| compound | system | method | remark | Hf 4f7/2 binding energy shift relative to the substrate peak [eV] |
|---|---|---|---|---|
| bare monoclinic HfO2(-111) | Hf atom (in Cl3Hf; bonded to 3 Cl, and to 2 O of the surface) of the adsorbed product of the step HfCl4 → HfCl3* + Cl*, coverage 0.76 per nm² | PBEsol ΔSCF on r²SCAN+rVV10 geometries | its lab check passed, but had no case like this; the product may have lower forms; less sure for a transition metal in a compound | 0.61 |